Simulation summary

trigonal HfSeTe (space group P3m1), +1% isotropic strain within the (0001) plane / HSE12s / calculated electronic band gap 0.45 eV
Y3Cu (space group P4/mmm) / PBEsol / electrical resistivity at 300 K 58.6 micro-ohm cm
LiScPtSi (space group F-43m), +2% biaxial strain in the (001) plane / r2SCAN / strain energy E_s 6.261 meV/atom / avg. in-plane stress (+ = tension) 3.531 GPa
tetragonal CaS2 (space group I4/mcm) / HSE06 / calculated minimum direct band gap 3.079 eV
rhombohedral BaGa2B2O7 (space group R32) / DD-RSH-CAM / calculated electronic band gap 8.44 eV
Mg2Cd2Zn2SO5 (space group C2) / PBEsol / m_e* 0.16 m_0
K4BaSnSe2Te2 (space group Pm) / r2SCAN (remark: doubtful) / harmonic average of the effective mass of holes over crystal directions 1.349 m_0
In2GaAs3 (space group P3m1) / PBE0 / calculated electronic band gap 1.01 eV
orthorhombic Ca2Co2BSi (space group Immm), -3% isotropic strain within the (100) plane / PBEsol / density of states within about 0.2 eV of the Fermi energy 0.479 states/eV per atom / avg. in-plane stress (+ = tension) -4.628 GPa
trigonal Ti3Mo2Zr3C8 (space group P3m1) / SCAN (remark: doubtful: it includes the strain energy of another functional's geometry) / formation energy per atom -0.14 eV per atom
orthorhombic MnPt (space group Pmma) / HSE06 (remark: not the ground state; doubtful) / density of states within about 0.2 eV of the Fermi energy 0.297 states/eV per atom / spin polarization P close to the Fermi level -19.80 % / max. atomic spin moment m_s 4.374 μ_B [measured: MnPt (P4/mmm): ordered moment = 4.3 μB (for Mn, atomically ordered)]
monoclinic In2Al3P4Sb (space group Cm) / r²SCAN-L (remark: doubtful: it includes the strain energy of another functional's geometry) / formation energy per atom -0.48 eV per atom